Calculated properties

At the HSE06+D3(BJ) level, Ga<sub>4</sub>Al<sub>4</sub>TeSe<sub>7</sub> (P3m1) (ε_[11-20] = +2%, uniaxial) shows a computed smallest direct gap of 1.754 eV, an energy relative to the unstrained cell of 2.724 meV/atom and a uniaxial stress, positive in tension of 1.752 GPa.